First-principles data

1. RbSn [P4_2/nmc]: DFT (r2SCAN) density 3.82 g cm⁻³, cohesive energy of the solid 2.36 eV/atom